{"formula": "Al4AsP3", "sg": "Pm-3m, #221", "xc": "rSCAN", "computed band gap [eV]": 0.00}